Computed values

Within harmonic transition-state theory on RPBE//rev-vdW-DF2, CH<sub>3</sub>CH(CH<sub>3</sub>)OH* → CH<sub>3</sub>C(CH<sub>3</sub>)OH* + H* on Mo(110) precovered with 10.7 CO/nm² (cell cross-section 1.12 nm^2) (remark: the barrier may be too high, as the path starts above the reactants' lowest state; the layer rearranges into a higher form than its reference, and a lower one may exist; the barrier may be too low, as DFT didn't follow the whole path; may be too fast, as any rise to the separated fragments isn't counted) is found to have a log10 of the reactive uptake coefficient at 300 °C, excluding site blocking by the layer of -31.0.

Within harmonic transition-state theory on RPBE//rev-vdW-DF2, CH<sub>3</sub>CH(CH<sub>3</sub>)OH* → CH<sub>3</sub>C(CH<sub>3</sub>)OH* + H* on Ir(111) already carrying 7.8 × 10¹⁴ Cl adatoms/cm² (cell cross-section 1.03 nm^2) (remark: the barrier may be too high, as the path starts above the reactants' lowest state; the search may have missed a lower arrangement of the layer; the barrier may be too low, as DFT didn't follow the whole path; any barrier to entering the layer is left out; may be too fast, as any rise to the separated fragments isn't counted) is found to have a log10 of the reactive uptake coefficient at 300 °C, excluding site blocking by the layer of -18.4.

the reaction Rh(C2H4)2(Cp)* → Rh(C2H4)(Cp)* + C2H4* on Rh(111) precovered with 12.7 H per nm² (cell cross-section 1.57 nm^2) was studied in harmonic transition-state theory on rev-vdW-DF2 (remark: this method missed its lab check on clean surfaces' barriers; any barrier to entering the layer is left out; only an estimate, as no saddle converged; may be too fast, as any rise to the separated fragments isn't counted), where its log10 of the reactive uptake coefficient at 300 °C, excluding site blocking by the layer equals -3.6.

the reaction Ru(chd)(cymene)* → Ru(chd)(cyclo[C(C(CH<sub>3</sub>)<sub>2</sub>)CHCHC(CH<sub>3</sub>)CHCH])* + H* on ruthenium(0001) covered beforehand with 5.7 CO per nm² (1.59 nm² cell, chd: 1,3-cyclohexadiene, cymene: p-cymene) was studied in harmonic transition-state theory on optB88-vdW//rev-vdW-DF2 (remark: the same calculation in rev-vdW-DF2 missed its lab check on clean surfaces' barriers; any barrier to entering the layer is left out; may be too fast, as any rise to the separated fragments isn't counted), where its log10 of the reactive uptake coefficient at 300 °C, excluding site blocking by the layer equals 0.0.

the reaction Ni(CH2CHCH2)(Cp)* → Ni(CH2CHCH2)* + (Cp)* on Ni-terminated δ-Ni2Si(100) (axes b < a < c) precovered with 13.4 Si per nm² (cell cross-section 1.05 nm^2) was studied in harmonic transition-state theory on optB88-vdW//rev-vdW-DF2 (remark: the same calculation in rev-vdW-DF2 missed its lab check on clean surfaces' barriers; DFT didn't follow the whole path; may be too fast, as any rise to the separated fragments isn't counted), where its log10 of the reactive uptake coefficient per gas-surface collision at T = 300 °C equals 0.0.

the reaction Ti(N(CH3)2)3(Cp)* → Ti(N(CH3)2)3* + (Cp)* on Si-terminated C54-TiSi2(111) precovered with 13.2 H per nm² (1.82 nm² cell) was studied in harmonic transition-state theory on r²SCAN+rVV10//rev-vdW-DF2 (remark: the same calculation in rev-vdW-DF2 missed its lab check on clean surfaces' barriers; the surface itself rearranges; counts from the reactant's rearranged layer; the top may be too high, as its layer is in a higher form than the reactant's; the search may have missed a lower arrangement of the layer; may include a further rebuilding of the surface; may be too fast, as any rise to the separated fragments isn't counted), where its log10 of the reactive uptake coefficient at 300 °C, excluding site blocking by the layer equals -12.0.

Within harmonic transition-state theory on r²SCAN+rVV10//rev-vdW-DF2, dissociation of adsorbed SiH<sub>2</sub>I<sub>2</sub> into SiHI<sub>2</sub>* and H* on Si-terminated CoSi<sub>2</sub>(111) bearing 3.4 acetylacetonate per nm² (1.49 nm² cell, acac: acetylacetonate) (remark: the same calculation in rev-vdW-DF2 missed its lab check on clean surfaces' barriers; the layer has a lower arrangement that the search missed; the surface itself rearranges; counts from the reactant's rearranged layer; the top may be too high, as its layer is in a higher form than the reactant's) is found to have a log10 of the reactive uptake coefficient at 300 °C, excluding site blocking by the layer of -20.4.

the reaction SiH<sub>3</sub>N(CH<sub>3</sub>)<sub>2</sub>* → N(CH<sub>3</sub>)<sub>2</sub>* + SiH<sub>3</sub>* on Co/Si-terminated CoSi(100) precovered with 3.4 CO per nm² (cell cross-section 1.17 nm^2) was studied in harmonic transition-state theory on optB88-vdW//rev-vdW-DF2 (remark: the same calculation in rev-vdW-DF2 missed its lab check on clean surfaces' barriers; only an estimate, as no saddle converged; may be too fast, as any rise to the separated fragments isn't counted), where its log10 of the reactive uptake coefficient at 300 °C, excluding site blocking by the layer equals 0.0.